First-principles data

| compound | symmetry | method | result |
|---|---|---|---|
| CsPbTlCl6 | P312, No. 149 | HSE | calculated smallest direct gap 3.374 eV |
| EuAg4In8 | C2/m, No. 12 | GGA-PBEsol | lattice constant a 11.47 Å; lattice constant b 9.921 Å; lattice constant c 5.794 Å |